Task: estimate the HLE17 result for Sn3V2Se10 (P-3m1) (at 2 GPa).
Answer: DOS within ~0.4 eV of EF 0.421 states/eV per atom, degree of spin polarisation around EF 68.01 % and highest spin moment of any atom 2.132 μ_B

Q: What does rev-vdW-DF2 give for Pt3Zr2S5Se5 (P3m1)?
A: The DOS within ~0.4 eV of EF is 0.224 states/eV per atom.

Q: What does MS-B86bl give for SrMn2N3 (Cmcm)?
A: The DOS within ~0.4 eV of EF is 0.553 states/eV per atom.

Q: What does LDA give for Cr3FeCo4 (I4/mmm) (remark: doubtful)?
A: The DOS within ~0.4 eV of EF is 1.241 states/eV per atom, the degree of spin polarisation around EF is -0.20 % and the highest spin moment of any atom is 0.974 μ_B.

Q: What does PBEsol give for Nb4Mn4Ni4Tl3Ga (P-43m) (remark: not the ground state)?
A: The DOS within ~0.4 eV of EF is 1.163 states/eV per atom, the degree of spin polarisation around EF is -20.41 %, the Hill shear modulus is 40.82 GPa, the Hill-averaged Young's modulus is 108.2 GPa, the elastic constant C11 is 123.9 GPa and the elastic constant C12 is 92.37 GPa.

Q: What does rev-vdW-DF2 give for MoNbTe4 (P-3m1) (+2% biaxial strain in the (0001) plane, other dimensions held)?
A: The DOS within ~0.4 eV of EF is 0.468 states/eV per atom and the average in-plane normal stress (+ tensile, − compressive) is 2.663 GPa.

Task: estimate the LDA result for OsSb6O12 (R-3).
Answer: DOS within ~0.4 eV of EF 0.317 states/eV per atom

Task: estimate the rMS-RPBEl result for SnMnGe (I4mm) (spins up-up-down-down).
Answer: DOS within ~0.4 eV of EF 0.610 states/eV per atom, highest spin moment of any atom 2.907 μ_B and energy relative to the solution from a ferromagnetic initial guess 68.23 meV per Mn atom

Q: What does MVS give for Mn4WTi (P-3m1)?
A: The DOS within ~0.4 eV of EF is 1.267 states/eV per atom.

Task: estimate the PBEsol result for Ta11NbCr4 (Pm-3m) (-2% uniaxial strain along [111]).
Answer: DOS within ~0.4 eV of EF 1.191 states/eV per atom, energy relative to the unstrained structure 2.068 meV per atom and σ_uniaxial (tensile > 0) -2.526 GPa

Task: estimate the AM05 result for PtZrGe (Pnma) (-0.5% biaxial strain in the (001) plane).
Answer: DOS within ~0.4 eV of EF 0.291 states/eV per atom

Q: What does PBEsol give for CGe11Si2 (R3m)?
A: The DOS within ~0.4 eV of EF is 0.077 states/eV per atom.

Q: What does r2SCAN+SOC give for Al3Ag3Y3SrBa2 (Imm2)?
A: The DOS within ~0.4 eV of EF is 0.664 states/eV per atom.

Task: estimate the SCAN result for W4BC (P2/c) (+1.5% biaxial strain in the (100) plane).
Answer: DOS within ~0.4 eV of EF 0.419 states/eV per atom

Q: What does LDA give for Sc5SiSe4S (C2/m) (-2% biaxial strain in the (001) plane)?
A: The DOS within ~0.4 eV of EF is 0.244 states/eV per atom.

Task: estimate the HSE06 result for Ga3MoZr4 (I4/mcm) (at 16 GPa).
Answer: DOS within ~0.4 eV of EF 0.665 states/eV per atom

Q: What does OFR2 give for Al3Ni2Ru4Ti3 (P3m1)?
A: The DOS within ~0.4 eV of EF is 0.517 states/eV per atom.

Q: What does r²SCAN give for Ti3TaCo4Ge4 (Pmm2)?
A: The DOS within ~0.4 eV of EF is 0.830 states/eV per atom.

Q: What does MS0 give for Pd2Zr3Si3 (Cmcm)?
A: The DOS within ~0.4 eV of EF is 0.402 states/eV per atom.

Q: What does LAK give for AlIrBaO6 (P-31m)?
A: The DOS within ~0.4 eV of EF is 0.689 states/eV per atom, the degree of spin polarisation around EF is -2.89 % and the highest spin moment of any atom is 0.126 μ_B.

Q: What does r²SCAN give for WRhPtPd (P4mm)?
A: The DOS within ~0.4 eV of EF is 0.755 states/eV per atom.

Q: What does LDA give for Tl2IrSbO8 (Cmmm)?
A: The DOS within ~0.4 eV of EF is 0.347 states/eV per atom.

Q: What does HSE06 give for Ru7Mo6 (R-3m)?
A: The DOS within ~0.4 eV of EF is 0.775 states/eV per atom.

Q: What does WC give for CuLa2P2O (C2/m) (-1.5% biaxial strain in the (001) plane, other dimensions held)?
A: The DOS within ~0.4 eV of EF is 0.157 states/eV per atom.

Task: estimate the r²SCAN result for Ru4ZrLu3 (C2/m).
Answer: DOS within ~0.4 eV of EF 0.706 states/eV per atom

Q: What does PBEsol give for AuCu5Co4Hf6 (Amm2) (-1.6% uniaxial strain along [001])?
A: The DOS within ~0.4 eV of EF is 0.744 states/eV per atom, the energy relative to the unstrained structure is 1.714 meV per atom and the σ_uniaxial (tensile > 0) is -2.270 GPa.

Task: estimate the PBEsol result for Hf2CuCeN4 (Cmcm).
Answer: DOS within ~0.4 eV of EF 0.920 states/eV per atom, degree of spin polarisation around EF 38.08 % and highest spin moment of any atom 0.353 μ_B

Q: What does LDA give for Mo9Ta2 (C2/m) (+2.25% shear strain between [001] and [010])?
A: The DOS within ~0.4 eV of EF is 0.536 states/eV per atom.

Task: estimate the HSE06 result for VUC2 (Pnma) (+2.25% uniaxial strain along [001], other dimensions held).
Answer: DOS within ~0.4 eV of EF 0.565 states/eV per atom

Task: estimate the r2SCAN+rVV10 result for Mo3TaSe8 (Imm2).
Answer: DOS within ~0.4 eV of EF 0.302 states/eV per atom

Q: What does LDA give for C9H7Sb3 (P-1)?
A: The DOS within ~0.4 eV of EF is 0.118 states/eV per atom.

Task: estimate the PBEsol result for Ti5Co6Nb (Cmmm) (remark: doubtful: the average over energy may be far from the value at the Fermi level itself, and can even change the other way).
Answer: DOS within ~0.4 eV of EF 1.159 states/eV per atom